DFT results

| Crystal | Space group | Theory | Net moment [μB/atom] |
|---|---|---|---|
| BaAg4Te3 | P4/mmm, #123 | HSEsol | 0.00 |
| SrCrHO2 | P3121, #152 | GGA-PBE | 0.00 |
| LiLa2AsO6 | C2/m, #12 | r²SCAN | 0.00 |
| Na12O5Cl2 | I4/mmm, #139 | r²SCAN+rVV10 | 0.00 |